First-principles data

At the r2SCAN on HSE06 geometries level, a rhodium-for-aluminum substitution in α-alumina (charge -2, spin 1, about C3 symmetry, nucleus: O with 3 Al at 1.78 to 1.91 Å and 1 Rh at 2.27 Å, 2.27 Å from the atom with the most spin, mean of 3 alike) shows a ¹⁷O quadrupole coupling constant of 2.31 MHz and a net spin within the atom's Voronoi cell of 0.067 electrons.